BeP2 (beryllium diphosphide) (space group C2/c) by r2SCAN => average on-site force constant of Be 165 N/m, average on-site force constant of P 236 N/m
Na3TlO2 (space group Pnma) by r2SCAN => average on-site force constant of Na 57 N/m, average on-site force constant of Tl 120 N/m, average on-site force constant of O 96 N/m
sulvanite-type copper vanadium telluride by r²SCAN+rVV10 => average on-site force constant of Cu 95 N/m, average on-site force constant of V 221 N/m, average on-site force constant of Te 142 N/m
KZn(CO3)F (space group P-6c2) by r2SCAN => average on-site force constant of K 49 N/m, average on-site force constant of Zn 168 N/m, average on-site force constant of C 909 N/m, average on-site force constant of O 411 N/m, average on-site force constant of F 65 N/m
sodium cadmium vanadium oxide (NaCdVO4) (space group Cmcm) by r2SCAN => average on-site force constant of Na 51 N/m, average on-site force constant of Cd 130 N/m, average on-site force constant of V 804 N/m, average on-site force constant of O 228 N/m
CaB2O4 (calcium metaborate) (space group Pbcn) by r2SCAN => average on-site force constant of Ca 119 N/m, average on-site force constant of B 659 N/m, average on-site force constant of O 404 N/m
ordered MoTe0.5Se0.5S (space group P3m1) by r²SCAN+rVV10 => average on-site force constant of Mo 339 N/m, average on-site force constant of Te 186 N/m, average on-site force constant of Se 192 N/m, average on-site force constant of S 188 N/m
barium niobium oxide (Ba4Nb3O10) (space group I4/mmm) by r2SCAN => average on-site force constant of Ba 99 N/m, average on-site force constant of Nb 369 N/m, average on-site force constant of O 152 N/m